a mean-field microkinetic model on rev-vdW-DF2 (worse than guessing on published processes) gives a thermal ALD recipe for PtSi (pulse order: PtF₆, SiCl₄, H₂) on PtSi(011) with Si surface termination (b < a < c cell) (doses: 10 Pa for 2 s then 100 Pa for 10 s then 100 Pa for 10 s, with 5 s purges) (remark: this model missed its lab check; saturation is unsure, as dense layers rebuild the surface; no growth of PtSi; that may be false, as this functional puts deposition too far uphill; not yet steady) a net GPC (Pt, 300 °C) of 0.00 atoms/nm² and a net GPC (Si, 300 °C) of 0.00 atoms/nm².